compound & symmetry & case & theory & heat of formation [eV/atom] & experiment \\
\hline
Sb$_2$S$_{0.75}$Se$_{2.25}$ & Pnma, #62 & chemically disordered alloy & r2SCAN+rVV10 & -0.3 & - \\
Bi$_2$Ge$_3$Te$_6$ & R3m, #160 & - & r2SCAN+rVV10 & -0.1 & Bi2Ge3Te6 (R-3m): formation enthalpy = -234 kJ/mol \\
CrNbF$_6$ & I4/mmm, #139 & - & r2SCAN+U & -3.0 & - \\
ordered ZnSe$_{0.5}$S$_{0.5}$ & P3m1, #156 & - & r2SCAN & -0.9 & - \\